First-principles data

The (110) surface of In1 Ni2 Zr2 (Cmmm) (7.5 Å thin film) was studied in hybrid DFT (HSE06), where its density of states N(E) averaged over approximately EF ± 0.2 eV equals 0.705 states/eV per atom. The (100) surface of Rh2 V1 (Pnma) (10.3 Å thin film) was studied in r2SCAN+SOC, where its density of states N(E) averaged over approximately EF ± 0.2 eV equals 0.941 states/eV per atom. Within hybrid DFT (HSE06), the (110) surface of Ru1 Zr4 (I4/m) (11.0 Å thin film) is found to have a density of states N(E) averaged over approximately EF ± 0.2 eV of 0.729 states/eV per atom. Within DFT-PBEsol, Ca1 Ir1 Pt1 Si2 (P4/nmm) is found to have a density of states N(E) averaged over approximately EF ± 0.2 eV of 0.370 states/eV per atom, a G_VRH of 64.15 GPa, an isotropic Young's modulus in the Voigt–Reuss–Hill (VRH) scheme of 169.0 GPa, a C11 of 240.5 GPa, a C12 of 111.5 GPa and a C13 of 116.1 GPa.